DFT results

formula & space group & functional & result \\
\hline
rhombohedral C21H21ClSn & #146 & r²SCAN+rVV10 & hole mass (in the ab plane) 3.8 m_e; hole mass (along c) 20 m_e \\
orthorhombic BaLaSi2 & #63 & r²SCAN & volume 29.6 Å³/atom \\
triclinic Rb2Se3O7 & #2 & HSE & theoretical least direct gap 5.28 eV; theoretical band gap with spin-orbit coupling 5.20 eV \\
Pt12Sn3Bi & P4/mmm & r²SCAN & mean Bader basin volume (Pt) 17.4 Å³; mean Bader basin volume (Sn) 13.6 Å³; mean Bader basin volume (Bi) 16.7 Å³ \\
monoclinic Ag3InBr2F6 & #12 & r²SCAN & nearest neighbours (In–F) 2.08 Å; nearest neighbours (Ag–F) 2.33 Å; nearest neighbours (Ag–Br) 2.56 Å \\
orthorhombic RbLuNiO3 & #63 & r²SCAN+U & electron effective mass 7.00 m_e \\
orthorhombic Ca4AuZn3 & #25 & r²SCAN & volume 25.9 Å³/atom \\
Sr2W2N5 & C2/m & r²SCAN & states at Fermi level with spin-orbit coupling 0.13 per eV per atom \\
rhombohedral La2Cu5Zn12 & #166 & r²SCAN & wavelength (dip in reflectance) 610 nm; reflectance (dip in reflectance) 60 % \\
cubic Co3FeS4 & #215 & r²SCAN & reflectance (450 nm) 33 %; reflectance (550 nm) 39 %; reflectance (633 nm) 40 %; reflectance (650 nm) 40 % \\
rhombohedral Ag3Sc3AlSe8 & #166 & r²SCAN & absorption of a small sphere in water (400 to 700 nm) 5.5 μm²/μm³; absorption of a small sphere in water (700 to 1350 nm) 4.0 μm²/μm³ \\
triclinic C18H12N2O6 & #2 & r²SCAN+rVV10 & electron effective mass 12.00 m_e \\